compound & symmetry & case & method & result & observed \\
\hline
trigonal Te & - & -1% biaxial strain in the (0001) plane & PBE & unit cell dimension a 4.465 Å; lattice parameter c 5.998 Å; calculated density 6.137 g/cc; mean nearest-neighbour distance 2.900 Å; minimum first-shell coordination distance d$_{min}$ of Te 2.900 Å; maximum first-shell bond length around tellurium 3.479 Å & unstrained Te (A8, P3121): a = 4.45 Å (293 K); unstrained Te (hexagonal-rhombohedral, P3121): density = 6.24 g/cm³ (293 K) \\
GeSc$_4$Te$_7$ & P$\bar{3}$m1 & - & rev-vdW-DF2 & unit cell dimension a 4.133 Å; lattice parameter c 23.77 Å; calculated density 5.410 g/cc; mean nearest-neighbour distance 2.886 Å & - \\
Ga$_3$Al$_5$As$_8$ & P3m1 & +1.2% biaxial strain in the (11-20) plane & r2SCAN & unit cell dimension a 4.031 Å; lattice parameter c 26.66 Å; calculated density 4.215 g/cc; mean nearest-neighbour distance 2.462 Å; minimum first-shell coordination distance d$_{min}$ of As 2.460 Å; maximum first-shell bond length around arsenic 2.489 Å & - \\
CuInO$_2$ & P3m1 & - & PBE & unit cell dimension a 3.477 Å; lattice parameter c 5.497 Å; calculated density 6.072 g/cc; mean nearest-neighbour distance 2.086 Å; minimum first-shell coordination distance d$_{min}$ of Cu 2.035 Å; maximum first-shell bond length around copper 2.275 Å & - \\
TiNb$_3$Co$_4$ & P4/mmm & -1% biaxial strain in the (001) plane & PBE & unit cell dimension a 6.058 Å; lattice parameter c 3.081 Å; calculated density 8.260 g/cc; mean nearest-neighbour distance 2.612 Å; minimum first-shell coordination distance d$_{min}$ of Nb 2.639 Å; maximum first-shell bond length around niobium 3.081 Å & - \\
Sr2AlBiO6 & Fm-3m & - & r2SCAN & unit cell dimension a 7.954 Å; calculated density 6.695 g/cc; mean nearest-neighbour distance 2.104 Å; minimum first-shell coordination distance d$_{min}$ of Al 1.906 Å; maximum first-shell bond length around aluminum 1.906 Å & - \\
ThSbTe & P4/nmm & +1% biaxial strain in the (001) plane & r2SCAN & unit cell dimension a 4.494 Å; lattice parameter c 9.098 Å; calculated density 8.699 g/cc; mean nearest-neighbour distance 3.261 Å; minimum first-shell coordination distance d$_{min}$ of Te 3.325 Å; maximum first-shell bond length around tellurium 3.346 Å & - \\
GaAl11 & Amm2 & - & PBEsol & unit cell dimension a 9.390 Å; unit-cell edge length b 2.854 Å; lattice parameter c 14.69 Å; calculated density 3.093 g/cc; mean nearest-neighbour distance 2.827 Å & - \\
Cu$_3$Fe$_3$MoO$_8$ & R$\bar{3}$m & - & PBE+U & unit cell dimension a 6.643 Å; lattice parameter c 16.18 Å & - \\
V$_2$Se$_5$ & I4/mmm & at 1.5 GPa & PBEsol & unit cell dimension a 6.367 Å; lattice parameter c 11.18 Å; calculated density 3.639 g/cc; mean nearest-neighbour distance 2.281 Å; minimum first-shell coordination distance d$_{min}$ of Se 2.226 Å; maximum first-shell bond length around selenium 2.322 Å & - \\
Ti2Sn3S5Se5 & P3m1 & - & rev-vdW-DF2 & unit cell dimension a 3.663 Å; lattice parameter c 29.93 Å; calculated density 4.810 g/cc; mean nearest-neighbour distance 2.583 Å & - \\
Li$_6$S$_2$HI & C2 & - & PBEsol & unit cell dimension a 6.664 Å; unit-cell edge length b 6.034 Å; lattice parameter c 9.033 Å; calculated density 2.150 g/cc; mean nearest-neighbour distance 2.205 Å; lattice parameter β (conventional cell) 96.30 deg & - \\